Simulation summary

We ran scalar-relativistic ωB97M-V on an isolated pair of neutral Mg and Ge atoms (lowest electronic state found, spin-unrestricted) (remark: unlike r2SCAN's) and found that its N↑ − N↓ at 0.9 Å separation is 0.00.
When a free pair of neutral nickel and selenium atoms (lowest electronic state found, spin-unrestricted) is calculated with scalar-relativistic r2SCAN, the N↑ − N↓ at 2 Å separation is 2.
When a free pair of neutral sodium and titanium atoms (lowest electronic state found, spin-unrestricted) is calculated with scalar-relativistic MP2 (remark: unlike r2SCAN's), the N↑ − N↓ at 1 Å separation is 1.
We ran scalar-relativistic r2SCAN on a free pair of neutral molybdenum and thallium atoms (lowest electronic state found, spin-unrestricted) (remark: spin-contaminated, so the true ground state's may differ) and found that its N↑ − N↓ at 1.3 Å separation is 1, its N↑ − N↓ at 1.5 Å separation is 3, its N↑ − N↓ at 1.6 Å separation is 3, its N↑ − N↓ at 1.8 Å separation is 3, its N↑ − N↓ at 2.2 Å separation is 5 and its N↑ − N↓ at 2.4 Å separation is 5.
We ran scalar-relativistic r2SCAN on a free pair of neutral sodium and ruthenium atoms (lowest electronic state found, spin-unrestricted) and found that its N↑ − N↓ at 1.3 Å separation is 1, its N↑ − N↓ at 1.4 Å separation is 1, its N↑ − N↓ at 1.5 Å separation is 1, its N↑ − N↓ at 1.8 Å separation is 3, its N↑ − N↓ at 2 Å separation is 3 and its N↑ − N↓ at 2.2 Å separation is 3.
We ran scalar-relativistic r2SCAN on a free pair of neutral scandium and gold atoms (lowest electronic state found, spin-unrestricted) and found that its N↑ − N↓ at 0.3 Å separation is 4, its N↑ − N↓ at 0.35 Å separation is 0.00, its N↑ − N↓ at 0.4 Å separation is 0.00, its N↑ − N↓ at 0.45 Å separation is 0.00, its N↑ − N↓ at 0.5 Å separation is 4 and its N↑ − N↓ at 0.6 Å separation is 4.
We ran scalar-relativistic r2SCAN on an isolated pair of neutral Cs and Bi atoms (lowest electronic state found, spin-unrestricted) (remark: spin-contaminated, so the true ground state's may differ) and found that its N↑ − N↓ at 0.7 Å separation is 0.00.
We ran scalar-relativistic PBE0 on a free pair of neutral gold and mercury atoms (lowest electronic state found, spin-unrestricted) (remark: unlike r2SCAN's) and found that its N↑ − N↓ at 0.45 Å separation is 3.
When a free pair of neutral antimony and thallium atoms (lowest electronic state found, spin-unrestricted) is calculated with scalar-relativistic PBE0 (remark: unlike r2SCAN's), the N↑ − N↓ at 0.5 Å separation is 2.
We ran scalar-relativistic MP2 on a free pair of neutral carbon and ruthenium atoms (lowest electronic state found, spin-unrestricted) (remark: unlike r2SCAN's) and found that its N↑ − N↓ at 0.15 Å separation is 0.00.
When a free pair of neutral silicon and scandium atoms (lowest electronic state found, spin-unrestricted) is calculated with scalar-relativistic ωB97M-V (remark: unlike r2SCAN's), the N↑ − N↓ at 2.2 Å separation is 3.
When a free pair of neutral calcium and tungsten atoms (lowest electronic state found, spin-unrestricted) is calculated with scalar-relativistic Hartree-Fock (remark: unlike r2SCAN's), the N↑ − N↓ at 1.4 Å separation is 2, the N↑ − N↓ at 1.5 Å separation is 4, the N↑ − N↓ at 1.6 Å separation is 4, the N↑ − N↓ at 1.8 Å separation is 4, the N↑ − N↓ at 2 Å separation is 6 and the N↑ − N↓ at 2.2 Å separation is 6.
We ran scalar-relativistic ωB97M-V on a free pair of neutral rubidium and rhenium atoms (lowest electronic state found, spin-unrestricted) (remark: unlike r2SCAN's) and found that its N↑ − N↓ at 1.6 Å separation is 2 and its N↑ − N↓ at 1.8 Å separation is 2.
When an isolated pair of neutral Al and Hg atoms (lowest electronic state found, spin-unrestricted) is calculated with scalar-relativistic r2SCAN, the N↑ − N↓ at 0.6 Å separation is 1, the N↑ − N↓ at 0.7 Å separation is 1, the N↑ − N↓ at 0.8 Å separation is 1, the N↑ − N↓ at 0.9 Å separation is 3, the N↑ − N↓ at 1 Å separation is 3 and the N↑ − N↓ at 1.1 Å separation is 3.
We ran scalar-relativistic PBE0 on a free pair of neutral silver and indium atoms (lowest electronic state found, spin-unrestricted) (remark: unlike r2SCAN's) and found that its N↑ − N↓ at 0.6 Å separation is 2.
We ran scalar-relativistic r2SCAN on a free pair of neutral helium and lanthanum atoms (lowest electronic state found, spin-unrestricted) and found that its N↑ − N↓ at 2 Å separation is 3, its N↑ − N↓ at 2.2 Å separation is 3, its N↑ − N↓ at 2.4 Å separation is 3, its N↑ − N↓ at 2.6 Å separation is 3, its N↑ − N↓ at 2.8 Å separation is 3 and its N↑ − N↓ at 3 Å separation is 3.
When a free pair of neutral sodium and lutetium atoms (lowest electronic state found, spin-unrestricted) is calculated with scalar-relativistic Hartree-Fock (remark: unlike r2SCAN's), the N↑ − N↓ at 0.7 Å separation is 4, the N↑ − N↓ at 0.8 Å separation is 4, the N↑ − N↓ at 0.9 Å separation is 2, the N↑ − N↓ at 1 Å separation is 2, the N↑ − N↓ at 1.1 Å separation is 2 and the N↑ − N↓ at 1.2 Å separation is 2.
When a free pair of neutral rubidium and silver atoms (lowest electronic state found, spin-unrestricted) is calculated with scalar-relativistic CCSD(T) (remark: unlike r2SCAN's), the N↑ − N↓ at 0.45 Å separation is 2, the N↑ − N↓ at 0.5 Å separation is 0.00, the N↑ − N↓ at 0.6 Å separation is 0.00 and the N↑ − N↓ at 0.7 Å separation is 0.00.
When a free pair of neutral vanadium and krypton atoms (lowest electronic state found, spin-unrestricted) is calculated with scalar-relativistic r2SCAN, the N↑ − N↓ at 1.2 Å separation is 3, the N↑ − N↓ at 1.3 Å separation is 3, the N↑ − N↓ at 1.4 Å separation is 5, the N↑ − N↓ at 1.5 Å separation is 5, the N↑ − N↓ at 1.6 Å separation is 5 and the N↑ − N↓ at 1.8 Å separation is 5.
When a free pair of neutral nickel and palladium atoms (lowest electronic state found, spin-unrestricted) is calculated with scalar-relativistic r2SCAN, the N↑ − N↓ at 1.6 Å separation is 2, the N↑ − N↓ at 1.8 Å separation is 2 and the N↑ − N↓ at 2 Å separation is 2.
When a free pair of neutral yttrium and gold atoms (lowest electronic state found, spin-unrestricted) is calculated with scalar-relativistic r2SCAN (remark: spin-contaminated, so the true ground state's may differ), the N↑ − N↓ at 1.8 Å separation is 0.00, the N↑ − N↓ at 2 Å separation is 0.00 and the N↑ − N↓ at 2.2 Å separation is 0.00.
When a free pair of neutral manganese and iridium atoms (lowest electronic state found, spin-unrestricted) is calculated with scalar-relativistic r2SCAN, the N↑ − N↓ at 0.7 Å separation is 4, the N↑ − N↓ at 0.8 Å separation is 4, the N↑ − N↓ at 0.9 Å separation is 4, the N↑ − N↓ at 1 Å separation is 4, the N↑ − N↓ at 1.1 Å separation is 4 and the N↑ − N↓ at 1.2 Å separation is 2.
When a free pair of neutral helium and nitrogen atoms (lowest electronic state found, spin-unrestricted) is calculated with scalar-relativistic r2SCAN, the N↑ − N↓ at 0.25 Å separation is 1, the N↑ − N↓ at 0.3 Å separation is 1, the N↑ − N↓ at 0.35 Å separation is 1, the N↑ − N↓ at 0.4 Å separation is 1, the N↑ − N↓ at 0.45 Å separation is 1 and the N↑ − N↓ at 0.5 Å separation is 1.
We ran scalar-relativistic r2SCAN on a free pair of neutral iodine and hafnium atoms (lowest electronic state found, spin-unrestricted) and found that its N↑ − N↓ at 0.5 Å separation is 1, its N↑ − N↓ at 0.6 Å separation is 1, its N↑ − N↓ at 0.7 Å separation is 1, its N↑ − N↓ at 0.8 Å separation is 1, its N↑ − N↓ at 0.9 Å separation is 1 and its N↑ − N↓ at 1 Å separation is 1.